Simulation summary

With DD-PBE0 on HSE06 geometries, we obtain for Ca on Al's site in α-Al2O3 (R-3c) (charge +1, spin 1, about C1 symmetry, nucleus: Al with 6 O at 1.80 to 2.16 Å, 2.16 Å from the atom with the most spin) a quadrupole coupling eQVzz/h of ²⁷Al of -6.45 MHz and a net spin on the atom (in its Voronoi cell) of -0.008 electrons.